Simulation summary

UNi2B2 (I4/mmm) was studied in DFT-r2SCAN, where its magnetization M equals 0.00 μ_B/atom.